Calculated properties

1. Pb4SnS4Se (R3m): DFT-HSE06 formation energy -0.53 eV per atom
2. stannite HgCu2SiTe4 (I-42m): DFT-PBEsol (remark: without LO-TO splitting) maximum zone-center phonon frequency (no LO-TO splitting) 348 cm^-1